When Y3CuAl3Si2 (P-62m) is calculated with DFT (PBEsol), the resistivity of a square wire of width 8 nm at 300 K is 48.4 μΩ-cm.

When ZrNbC$_{2}$ (R$\bar{3}$m, #166) is calculated with DFT (PBEsol), the resistivity of a square wire of width 8 nm at 300 K is 31.9 μΩ-cm.

We ran DFT (PBEsol) on Sc$_{3}$HfN$_{4}$ (Cmmm, #65) and found that its resistivity of a square wire of width 8 nm at 300 K is 23.3 μΩ-cm.

We ran DFT (PBEsol) on ScNi2Si3 (I4/mmm) and found that its resistivity of a square wire of width 8 nm at 300 K is 29.6 μΩ-cm.

We ran DFT (PBEsol) on Ti$_{5}$CN$_{4}$ (R$\bar{3}$m, #166) and found that its resistivity of a square wire of width 8 nm at 300 K is 25.2 μΩ-cm.

When V2SiC (P63/mmc) is calculated with DFT (PBEsol), the resistivity of a square wire of width 8 nm at 300 K is 33.9 μΩ-cm.

We ran DFT (PBEsol) on La$_{3}$V$_{2}$N$_{6}$ (I4/mmm, #139) and found that its resistivity of a square wire of width 8 nm at 300 K is 62.1 μΩ-cm.

When Pt$_{2}$RhGe (Fmmm, #69) is calculated with DFT (PBEsol), the resistivity of a square wire of width 8 nm at 300 K is 54.7 μΩ-cm.

When AlB2 (P6/mmm) is calculated with DFT (PBEsol), the resistivity of a square wire of width 8 nm at 300 K is 12.1 μΩ-cm.

When Hf6C (R-3) is calculated with DFT (PBEsol), the resistivity of a square wire of width 8 nm at 300 K is 68.0 μΩ-cm.

When C15 dysprosium dialuminide is calculated with DFT (PBEsol), the resistivity of a square wire of width 8 nm at 300 K is 69.4 μΩ-cm.

When cubic Laves phase yttrium dialuminide is calculated with DFT (PBEsol), the resistivity of a square wire of width 8 nm at 300 K is 57.8 μΩ-cm.

We ran DFT (PBEsol) on Laves phase Mg$_{2}$Cu$_{3}$Si and found that its resistivity of a square wire of width 8 nm at 300 K is 12.2 μΩ-cm.

When Y$_{5}$Ti$_{3}$N$_{8}$ (R$\bar{3}$m, #166) is calculated with DFT (PBEsol), the resistivity of a square wire of width 8 nm at 300 K is 45.3 μΩ-cm.

We ran DFT (PBEsol) on LiCuGe (P$\bar{6}$m2, #187) and found that its resistivity of a square wire of width 8 nm at 300 K is 19.0 μΩ-cm.

When Sr$_{2}$CuGa (R3m, #160) is calculated with DFT (PBEsol), the resistivity of a square wire of width 8 nm at 300 K is 62.4 μΩ-cm.

We ran DFT (PBEsol) on Nb$_{3}$Ge$_{2}$ (P4/mbm, #127) and found that its resistivity of a square wire of width 8 nm at 300 K is 59.2 μΩ-cm.

When RhB (rhodium monoboride) (P6$_{3}$/mmc, #194) is calculated with DFT (PBEsol), the resistivity of a square wire of width 8 nm at 300 K is 16.3 μΩ-cm.

When YZr$_{3}$N$_{4}$ (Pm$\bar{3}$m, #221) is calculated with DFT (PBEsol), the resistivity of a square wire of width 8 nm at 300 K is 20.8 μΩ-cm.

We ran DFT (PBEsol) on Y2MgAg3 (P-3m1) and found that its resistivity of a square wire of width 8 nm at 300 K is 77.9 μΩ-cm.

When HfTi$_{2}$O (Cmmm, #65) is calculated with DFT (PBEsol), the resistivity of a square wire of width 8 nm at 300 K is 26.9 μΩ-cm.

We ran DFT (PBEsol) on WRu$_{3}$ (P6$_{3}$/mmc, #194) and found that its resistivity of a square wire of width 8 nm at 300 K is 19.7 μΩ-cm.

When rock salt lanthanum monoxide is calculated with DFT (PBEsol), the resistivity of a square wire of width 8 nm at 300 K is 24.0 μΩ-cm.